compound & symmetry & system & method & remark & result \\
\hline
ZnSnO₃ (zinc metastannate) & R3m, #160 & 2D sheet, 1 layer & r²SCAN+D3(BJ) & - & formation enthalpy -1.56 eV atom⁻¹ \\
IrN₂Sr₂ & I4/mmm, #139 & - & r2SCAN & - & volume 19.1 A^3/atom \\
As₃CsMg₂Zn₂ & P-4m2, #115 & neutral cesium vacancy, 32-atom cell & LDA & - & computed largest gap near EF 0.994 eV; computed E_LUMO − E_HOMO 0.000 eV \\
KCaBr₃ (potassium calcium bromide) & R-3, #148 & - & PET-OMat-S+D3(BJ) (machine-learned potential) & - & volume 35.3 A^3/atom \\
AlPd₅Zn₂ & I4/mmm, #139 & (100) surface plane, 10.0 Å film & HSE06 & doubtful: it includes the strain energy of another functional's geometry & surface energy σ 1.39 J m-2 \\
Mg₂O₈Si₃ & C2/m, #12 & (110) surface plane, 14.2 Å film & PBEsol+D3(BJ) & - & electron affinity (EA) 2.95 eV \\
CoPtW₂ & I4/mmm, #139 & neutral cobalt vacancy, 36-atom cell & r2SCAN & - & electronic density of states near the Fermi level (within about 0.4 eV) 0.645 states/eV per atom \\
CuNiP₂Sr₂ & P-6m2, #187 & neutral phosphorus vacancy (next to 3 Cu), 24-atom cell & PBEsol+DMFT & - & largest lasting magnetic moment of any d shell in the paramagnetic regime 0.081 μ_B; largest instantaneous d-shell magnetic moment 0.925 μ_B \\
PbZrF₆ (lead hexafluorozirconate) & Cmme, #67 & (110) surface plane, 6.2 Å film & HSE06 & - & computed Eg^dir 7.046 eV \\
AlLa₆Sb₂ & P-62m, #189 & (10-10) surface plane, 7.3 Å film & PBEsol & - & electronic density of states near the Fermi level (within about 0.2 eV) 1.623 states/eV per atom \\
wurtzite magnesium selenide & - & silver-for-magnesium substitution, 1 in 24 & PBEsol & - & substitution energy 3.46 eV \\
GeO₂ (germanium dioxide) & Ima2, #46 & tin-for-germanium substitution, 25% Sn & HSE06 & doubtful: two programs disagree under PBEsol & lattice parameter a 11.18 angstrom; unit cell dimension b 8.688 angstrom \\
Ca₂GeIr₂Si & P4mm, #99 & - & r2SCAN & - & lattice parameter a 4.148 angstrom; lattice constant c 6.954 angstrom \\
Ba3Ti2InO9 & P-3m1 & neutral Ti interstitial, 30-atom cell, from the pure elements & r2SCAN & - & defect formation enthalpy ΔHf -3.06 eV \\
InGa3Al2N6 & P31m & C substituting for N (next to 1 Al and 3 Ga), 1 in 18 & r2SCAN & - & net μ_spin per cell 0.981 μ_B; max. atomic spin moment ms 0.311 μ_B \\
Fe₂Si₂Th & I4/mmm, #139 & (100) surface plane, 8.0 Å film & r2SCAN & doubtful: a missing or small moment may come from starting with too little spin, or none & electronic density of states near the Fermi level (within about 0.2 eV) 0.832 states/eV per atom \\